First-principles data

PBEsol gives Ba2MgH6 (P-3m1) a formation energy per atom of -0.52 eV atom⁻¹.
optB86b-vdW gives Sr2Al3 (Fdd2) a mean atomic volume of 27.4 A^3/atom.
r2SCAN gives Ge9C (R3m) (-0.8% uniaxial strain along [0001]) a DOS near EF (about ±0.2 eV) of 0.064 states/eV per atom, a strain energy per atom of 0.744 meV atom⁻¹ and a uniaxial stress σ (positive in tension) of -1.433 GPa.
PBEsol gives monoclinic Sc3Co6AlIn2 (#12) a formation energy per atom of -0.31 eV atom⁻¹.
optB88-vdW gives tetragonal ScRuCo2C (#123) (-1% biaxial strain in the (001) plane) a mean atomic volume of 11.7 A^3/atom.
r2SCAN+rVV10 gives CoNi5 (P4/mmm) (+0.8% uniaxial strain along [110]) a net magnetization of 0.93 μ_B/atom.
HSE06 predicts that trigonal LaAlGa2 (#164) has a mean atomic volume of 23.4 A^3/atom.
PBEsol predicts that monoclinic InAlTe3 (#9) (remark: doubtful) has a direction-averaged hole mass mh (harmonic mean) of 0.310 m0.
HSE06 predicts that rhombohedral CaScSeS (#160) has a bulk modulus of 75 GPa.
HSEsol gives orthorhombic LaLuAg2Cu2Zn6 (#44) (+1.6% biaxial strain in the (010) plane) a calculated band gap of 0.00 eV.
PBEsol predicts that orthorhombic carborundum (#44) (+1.5% biaxial strain in the (001) plane) (remark: doubtful: the gap is so narrow that the bands may be crossed or inverted) has a calculated band gap of 0.09 eV. Measurements on unstrained SiC (6H, P63mc) find a band gap of 3.02 eV (low temperature).
PBEsol gives cubic LiTiPtTl (#216) a static relative permittivity of 31.9.
MACE-MPA-0 (machine-learned potential) gives monoclinic TiHfTaGe6 (#3) (at 4.5 GPa) a lowest ω_opt(Γ) (< 0 if imaginary) of 97.87 1/cm.
Stillinger-Weber (force field) gives orthorhombic CdHg2SSe2 (#36) a G_Hill of 24.61 GPa, an isotropic Young's modulus in the Voigt–Reuss–Hill (VRH) scheme of 64.40 GPa, a Poisson's ratio (Voigt–Reuss–Hill average) of 0.308, a polycrystalline longitudinal elastic wave velocity vl of 3.507 km s⁻¹, a transverse wave speed cT in a polycrystalline solid of 1.846 km s⁻¹ and a θD^el of 204.9 K.
HSE06 predicts that cubic YZrF6 (#225) (+0.5% uniaxial strain along [110]) (remark: without LO-TO splitting) has a highest-frequency Γ mode without LO–TO splitting of 567 1/cm.
PBEsol predicts that tetragonal Ti2CoH2 (#139) has a DOS near EF (about ±0.2 eV) of 0.633 states/eV per atom, a spin polarization ratio near the Fermi energy of 29.18 %, a G_Hill of 64.19 GPa, an isotropic Young's modulus in the Voigt–Reuss–Hill (VRH) scheme of 170.8 GPa, an elastic modulus C11 of 252.6 GPa and an elastic modulus C12 of 98.16 GPa.
PBEsol+DMFT predicts that orthorhombic ordered Ta0.5Nb0.5W3 (#65) has a largest screened d-shell local moment in the paramagnetic phase of 0.042 μ_B, a largest instantaneous d-shell magnetic moment of 1.693 μ_B and a quasiparticle mass enhancement of 1.007.
r2SCAN predicts that orthorhombic Ga5N4As (#44) (remark: without LO-TO splitting) has a highest-frequency Γ mode without LO–TO splitting of 653 1/cm.
PBEsol gives tetragonal CaAl4 (#139) a ρph(300 K) in the ab plane of 18.37 μΩ cm, a c-axis electron-phonon resistivity at 300 K of 37.44 μΩ cm, an electron-phonon mass enhancement parameter λ of 0.419 and an electron mean free path at 300 K of 8.227 nm.
SevenNet-l3i5+D3(BJ) (machine-learned potential) gives monoclinic Sc2S2O6ClF (#6) (remark: without LO-TO splitting) a highest-frequency Γ mode without LO–TO splitting of 959 1/cm.
SevenNet-0 (machine-learned potential) predicts that cubic NaSrHgBi (#216) has a formation energy per atom of -0.57 eV atom⁻¹.
LDA predicts that rhombohedral CsVCl6 (#148) (remark: doubtful) has a conduction-band effective mass of 1.56 m0.
HSE06 predicts that tetragonal Ti2NbSi2 (#127) (+1.5% uniaxial strain along [110]) (remark: without LO-TO splitting) has a highest-frequency Γ mode without LO–TO splitting of 472 1/cm.
PBEsol gives Ba2ZrTiS6 (Fm-3m) a lowest ω_opt(Γ) (< 0 if imaginary) of -85.02 1/cm.
r2SCAN-L predicts that Sc2Sn (P63/mmc) has a DOS near EF (about ±0.2 eV) of 1.506 states/eV per atom.
LDA gives cubic Sc2AgGa (#225) (remark: doubtful: the average over energy may be far from the value at the Fermi level itself, and can even change the other way) a DOS near EF (about ±0.2 eV) of 0.916 states/eV per atom.
LDA predicts that half-Heusler ScPdSb (+0.5% biaxial strain in the (001) plane) has a mean atomic volume of 20.2 A^3/atom.
optB88-vdW gives Rh2CdIn (P4/mmm) a formation energy per atom of -0.27 eV atom⁻¹.
r2SCAN+D3(BJ) predicts that rhombohedral Mg2BiSbO6 (#148) (remark: doubtful) has a direction-averaged hole mass mh (harmonic mean) of 1.178 m0.
PET-OMat-S (machine-learned potential) gives orthorhombic YCo2Ni2Sn (#65) a transverse wave speed cT in a polycrystalline solid of 2.763 km s⁻¹ and a θD^el of 369.9 K.
PET-OMAD-S (machine-learned potential) gives Al2TeSe4 (I4/m) an elastic modulus C44 of 21.89 GPa, a maximum zone-centre phonon frequency ω_max of the modelled cell of 396.2 1/cm, a ΔE_mix vs. I4/m Al2Se5 and I4/m Al2Te5 of -88.04 meV atom⁻¹, a Poisson's ratio (Voigt–Reuss–Hill average) of 0.147, a polycrystalline longitudinal elastic wave velocity vl of 3.359 km s⁻¹ and a transverse wave speed cT in a polycrystalline solid of 2.161 km s⁻¹.
AM05 predicts that rhombohedral ordered MgAl0.5Ga1.5O4 (#166) (+4.5% shear strain between [11-20] and [1-100]) has a calculated band gap of 3.54 eV.